First-principles data

PET-OMat-S (machine-learned potential) predicts that InGa₆Sb₄As₃ (R3m) has a shear modulus (VRH average) of 27.00 GPa, a Hill Young's modulus EH of 67.85 GPa, an elastic modulus C11 of 83.68 GPa, an elastic modulus C12 of 28.08 GPa, an elastic modulus C13 of 24.03 GPa and an elastic modulus C33 of 98.56 GPa.
PET-MAD-S 1.6 (machine-learned potential) predicts that TiW₄ (I4/m) has a shear modulus (VRH average) of 103.5 GPa, a Hill Young's modulus EH of 266.5 GPa, an elastic modulus C11 of 341.0 GPa, an elastic modulus C12 of 140.7 GPa, an elastic modulus C13 of 139.9 GPa and an elastic modulus C33 of 354.6 GPa.
PET-OMat-S (machine-learned potential) gives Ba₂CoLiN (P4/mmm) (on the lattice of Ba2CoAgN) a shear modulus (VRH average) of 18.02 GPa, a Hill Young's modulus EH of 48.13 GPa, an elastic modulus C11 of 85.01 GPa, an elastic modulus C12 of 15.02 GPa, an elastic modulus C13 of 16.16 GPa and an elastic modulus C33 of 206.9 GPa.
BEEF-vdW gives SrI₂ (R3̄m) a shear modulus (VRH average) of 4.24 GPa, a Hill Young's modulus EH of 10.98 GPa, an elastic modulus C11 of 20.94 GPa, an elastic modulus C12 of 6.54 GPa and an elastic modulus C13 of 4.87 GPa.
MACE-MPA-0 (machine-learned potential) gives ZnCdSi₂As₄ (I4̄) a shear modulus (VRH average) of 26.32 GPa, a Hill Young's modulus EH of 69.95 GPa, an elastic modulus C11 of 97.97 GPa, an elastic modulus C12 of 59.28 GPa, an elastic modulus C13 of 55.62 GPa and an elastic modulus C33 of 79.98 GPa.
Stillinger-Weber (force field) gives Zn5SeTe4 (I-4) a shear modulus (VRH average) of 24.58 GPa, a Hill Young's modulus EH of 65.12 GPa, an elastic modulus C11 of 92.29 GPa, an elastic modulus C12 of 46.50 GPa, an elastic modulus C13 of 48.08 GPa and an elastic modulus C33 of 86.24 GPa.
PET-MAD-S 1.6 (machine-learned potential) predicts that In₃Te₂ (R3̄m) has a shear modulus (VRH average) of 16.52 GPa, a Hill Young's modulus EH of 42.07 GPa, an elastic modulus C11 of 54.60 GPa, an elastic modulus C12 of 18.16 GPa, an elastic modulus C13 of 22.30 GPa and an elastic modulus C33 of 43.89 GPa.
SevenNet-0 (machine-learned potential) gives Hf4FeGa (P4/mcc) a shear modulus (VRH average) of 25.99 GPa, a Hill Young's modulus EH of 72.54 GPa, an elastic modulus C11 of 141.5 GPa, an elastic modulus C12 of 106.5 GPa, an elastic modulus C13 of 96.59 GPa and an elastic modulus C33 of 161.4 GPa.
MACE-MPA-0 (machine-learned potential) predicts that YScOS₂ (P4/nmm) has a shear modulus (VRH average) of 40.41 GPa, a Hill Young's modulus EH of 104.5 GPa, an elastic modulus C11 of 157.2 GPa, an elastic modulus C12 of 54.79 GPa, an elastic modulus C13 of 47.78 GPa and an elastic modulus C33 of 145.5 GPa.
PET-OMat-S (machine-learned potential) predicts that Pd5RhCo10 (C222) has a shear modulus (VRH average) of 76.56 GPa, a Hill Young's modulus EH of 196.2 GPa, a Poisson's ratio (Voigt–Reuss–Hill average) of 0.281, a longitudinal sound velocity vl (polycrystalline) of 5.001 km s⁻¹, a polycrystalline transverse sound velocity of 2.759 km s⁻¹ and a ΘD (elastic) of 393.0 K.
EAM (force field) gives PtPdFe₃ (I4mm) a shear modulus (VRH average) of 51.68 GPa, a Hill Young's modulus EH of 141.4 GPa, a Poisson's ratio (Voigt–Reuss–Hill average) of 0.368, a longitudinal sound velocity vl (polycrystalline) of 4.441 km s⁻¹, a polycrystalline transverse sound velocity of 2.029 km s⁻¹ and a ΘD (elastic) of 294.1 K.
MACE-MPA-0 (machine-learned potential) predicts that Mn2AgSnS4 (I-4) has a shear modulus (VRH average) of 7.81 GPa, a Hill Young's modulus EH of 22.24 GPa, a Poisson's ratio (Voigt–Reuss–Hill average) of 0.423, a longitudinal sound velocity vl (polycrystalline) of 3.805 km s⁻¹, a polycrystalline transverse sound velocity of 1.387 km s⁻¹ and a ΘD (elastic) of 163.2 K.
MACE-MPA-0 (machine-learned potential) gives CdScBi (P4/nmm) a shear modulus (VRH average) of 20.43 GPa, a Hill Young's modulus EH of 52.69 GPa, an elastic modulus C11 of 56.48 GPa, an elastic modulus C12 of 20.52 GPa, an elastic modulus C13 of 34.68 GPa and an elastic modulus C33 of 113.6 GPa.
SevenNet-0+D3(BJ) (machine-learned potential) predicts that Ba2TiOS3 (Immm) (on the lattice of Ba2HfOS3) has a shear modulus (VRH average) of 25.72 GPa, a Hill Young's modulus EH of 65.32 GPa, a Poisson's ratio (Voigt–Reuss–Hill average) of 0.270, a longitudinal sound velocity vl (polycrystalline) of 4.337 km s⁻¹, a polycrystalline transverse sound velocity of 2.434 km s⁻¹ and a ΘD (elastic) of 280.5 K.
MACE-MPA-0 (machine-learned potential) gives Mo₂Ir₃Au₃ (Pmmn) a shear modulus (VRH average) of 79.44 GPa, a Hill Young's modulus EH of 211.7 GPa, a Poisson's ratio (Voigt–Reuss–Hill average) of 0.333, a longitudinal sound velocity vl (polycrystalline) of 4.223 km s⁻¹, a polycrystalline transverse sound velocity of 2.115 km s⁻¹ and a ΘD (elastic) of 280.9 K.
MACE-MPA-0 (machine-learned potential) predicts that TiMoN₂ (P4/mmm) has a shear modulus (VRH average) of 79.70 GPa, a Hill Young's modulus EH of 218.4 GPa, an elastic modulus C11 of 402.0 GPa, an elastic modulus C12 of 305.8 GPa, an elastic modulus C13 of 143.0 GPa and an elastic modulus C33 of 534.5 GPa.